Q: What does r2SCAN give for the (001) trirutile zinc tantalate surface (9.2 Å thick layer)?
A: The E$_{vac}$ − E$_{CBM}$ is 4.75 eV.

Q: What does r2SCAN+rVV10 give for the (001) surface plane of ferberite (iron(II) tungstate) (4.9 Å thick layer)?
A: The E$_{vac}$ − E$_{CBM}$ is 4.63 eV.